Crystal & Symmetry & System & observed & Functional & Result \\
\hline
CaC2-type barium acetylide & - & - & density = 3.895 g/cm³ (tetragonal, X-ray) & r²SCAN & density 3.86 g/cm³; cohesive energy 5.84 eV/atom \\
LiRhSiO4 & Pnma & - & - & r²SCAN & density 4.89 g/cm³; energy above competing phases 64 meV/atom; cohesive energy 5.37 eV/atom \\
Be$_{5}$Ni & F$\bar{4}$3m & NM calculation & - & r²SCAN & density 3.57 g/cm³; cohesive energy 4.19 eV/atom; states at Fermi level 0.17 per eV per atom \\
NiMnSi & P$\bar{6}$2m & - & - & r²SCAN+rVV10 & density 6.56 g/cm³; energy above competing phases 7 meV/atom; cohesive energy 4.93 eV/atom; states at Fermi level 0.23 per eV per atom \\